Simulation summary

Compound & Symmetry & Method & E_f [eV per atom] \\
\hline
orthorhombic Zr2Zn3Al & Pmm2 & r2SCAN+rVV10 & -0.43 \\
Ta2ReB2 & P4/mbm & r2SCAN & -0.77 \\